Calculated properties

We ran DD-r2SCAN on a S_O center in monoclinic hafnium oxide (3-fold Hf-coordinated O site, mean distance 2.08 Å, total magnetic moment 0 μB for q = +6 and 1 μB for q = +5, metastable configuration for q = +6) (remark: it has rearranged away from the named sites; the same atoms are lower as another defect; one charge is never the lowest (negative U); an unsure charge correction; one vibration describes it poorly; such values missed their lab check) and found that its Huang-Rhys parameter for charge state +6, from the relaxed geometry of charge state +5 is 59, its effective phonon energy ħΩ in charge state +6, along the +6/+5 configuration coordinate is 36 meV, its Huang-Rhys parameter for charge state +5, from the relaxed geometry of charge state +6 is 74 and its effective phonon energy ħΩ in charge state +5, along the +6/+5 configuration coordinate is 36 meV.
We ran DD-r2SCAN on a Cu_i center in alpha-quartz silica (net magnetization 1 μB (q = +2), 0 μB (q = +1), metastable geometry for q = +1) (remark: one vibration describes it poorly; such values missed their lab check) and found that its Huang-Rhys parameter for charge state +2, from the relaxed geometry of charge state +1 is 70, its effective phonon energy ħΩ in charge state +2, along the +2/+1 configuration coordinate is 17 meV, its Huang-Rhys parameter for charge state +1, from the relaxed geometry of charge state +2 is 100, its effective phonon energy ħΩ in charge state +1, along the +2/+1 configuration coordinate is 11 meV, its luminescence band width at 0 K for capture of an electron by the defect with charge +2 is 0.52 eV and its emission FWHM at 0 K for hole capture in charge state +1 is 0.51 eV.